Calculated properties

Formula	Space group	Case	Method	Result
Pt2NiGa	No. 123	-	PET-OMat-S (machine-learned potential)	C44 79.50 GPa; Poisson's ratio (Voigt–Reuss–Hill average) 0.338; isotropic aggregate V_P 4.359 km s⁻¹; aggregate shear-wave velocity V_S 2.157 km s⁻¹; elastic Debye temperature θ_D 298.5 K
WCoGe	No. 62	in the TiCoGe lattice	GGA-PBEsol	density of electronic states g(E) within roughly 0.4 eV on either side of the Fermi level 0.765 states/eV per atom
Fe2S3	R-3	-	GGA-PBEsol	magnetic moment per atom 0.35 μB/atom
Cu2As2O7	No. 12	uniaxially strained by +1.6% along [001]	PET-OMat-S (machine-learned potential)	strain energy E_s 0.482 meV per atom; σ_uniaxial (tensile > 0) 0.751 GPa
V2Ta3Nb2C7	No. 160	-	PET-OMAD-S (machine-learned potential)	bulk elastic modulus 292 GPa
PoBiBr	No. 156	+3% strain along [11-20], no Poisson relaxation	DFT-LDA	electron band mass 0.12 m0
Rb2ZnGeSe4	P42/mcm	-	GGA-PBEsol	calculated VBM–CBM gap 0.30 eV
AuSnBi	No. 156	-	OFR2	volume 25.8 Å^3/atom